Calculated properties

Within RPBE//rev-vdW-DF2, the reaction Ru(PhEt)(chd)* → Ru(PhEt)* + chd* on Ru(0001) precovered with 7.5 NH per nm² (1.59 nm² cell, PhEt: ethylbenzene, chd: 1,3-cyclohexadiene) (remark: DFT didn't follow the whole path; the reactant is unbound in this method, so this means little) is found to have an energy barrier for the surface reaction from the adsorbed initial state of 3.18 eV.
Within r2SCAN+rVV10//rev-vdW-DF2, the reaction Mo(CO)6* → Mo(CO)5* + CO* on Mo(110) (remark: the same calculation in rev-vdW-DF2 missed its lab check) is found to have an energy barrier for the surface reaction from the adsorbed initial state of 0.11 eV and a transition-state energy referenced to the vapour-phase reactant of -5.15 eV.
H2* dissociation to 2 H* on Rh(111) pre-covered with 7.0 Cl atoms/nm² (1.01 nm² surface supercell) was studied in rev-vdW-DF2 (remark: this method missed its lab check on clean surfaces' barriers), where its energy barrier for the surface reaction from the adsorbed initial state equals 0.19 eV, its reverse reaction barrier with respect to separately adsorbed products equals 0.65 eV and its transition-state energy referenced to the vapour-phase reactant equals 0.17 eV.
Within optB88-vdW//rev-vdW-DF2, the surface reaction SiHCl3(ads) → SiHCl2(ads) + Cl(ads) on C49-TiSi2(021) with Si termination (lattice parameters a < c < b) (remark: the same calculation in rev-vdW-DF2 missed its lab check; a lower path, on which other bonds change too, may exist; the saddle is mainly another motion than the bond's breaking; further bonds break past the saddle) is found to have an energy barrier for the surface reaction from the adsorbed initial state of 0.53 eV and a transition-state energy referenced to the vapour-phase reactant of 0.08 eV.
Within rev-vdW-DF2, the reaction Cu(Cp)* → Cu(cyclo[CCHCHCHCH])* + H* on Al-terminated θ-CuAl2(001) (remark: this method missed its lab check) is found to have an energy barrier for the surface reaction from the adsorbed initial state of 1.37 eV.
the bond scission of adsorbed SiCl(CH3)3 that gives Si(CH3)3* and Cl* on iridium (111) was studied in rev-vdW-DF2 (remark: this method missed its lab check), where its energy barrier for the surface reaction from the adsorbed initial state equals 0.80 eV and its transition-state energy referenced to the vapour-phase reactant equals 0.18 eV.
Within rev-vdW-DF2, the reaction Mo((CH3)3CN)2(N(CH3)2)2* → Mo(CH3C(CH2)(CH3)N)((CH3)3CN)(N(CH3)2)2* + H* on Si-terminated tetragonal MoSi2(112) (remark: this method missed its lab check) is found to have an energy barrier for the surface reaction from the adsorbed initial state of 1.89 eV and a transition-state energy referenced to the vapour-phase reactant of -1.19 eV.
Within rev-vdW-DF2, CH2NH2* -> CHNH2* + H* on RhSi(011) with the MnP structure, Si-terminated, in the b < a < c setting (remark: this method missed its lab check) is found to have an energy barrier for the surface reaction from the adsorbed initial state of 0.81 eV.
surface decomposition of CH3C(CH2)NCH* to CH2C(CH2)NCH* + H* on the Si termination of CoSi2(111) was studied in r2SCAN+rVV10//rev-vdW-DF2 (remark: the same calculation in rev-vdW-DF2 missed its lab check), where its energy barrier for the surface reaction from the adsorbed initial state equals 1.15 eV.
the elementary step C2H5* → C2H4* + H* at the Al/Ni-terminated (110) surface of NiAl was studied in r2SCAN+rVV10//rev-vdW-DF2 (remark: the same calculation in rev-vdW-DF2 missed its lab check), where its energy barrier for the surface reaction from the adsorbed initial state equals 0.64 eV.
Within optB88-vdW//rev-vdW-DF2, the CH4* → CH3* + H* step on the Ni-terminated δ-Ni2Si(100) slab (axes b < a < c) (remark: the same calculation in rev-vdW-DF2 missed its lab check) is found to have an energy barrier for the surface reaction from the adsorbed initial state of 0.91 eV and a transition-state energy referenced to the vapour-phase reactant of 0.65 eV.
Within optB88-vdW//rev-vdW-DF2, H loss from SiHN(C(CH3)(NCH3))(CH3)* to give SiN(C(CH3)(NCH3))(CH3)* + H* on the Ni/Si-terminated (111) facet of NiSi (remark: the same calculation in rev-vdW-DF2 missed its lab check; the surface itself rearranges) is found to have an energy barrier for the surface reaction from the adsorbed initial state of 0.13 eV.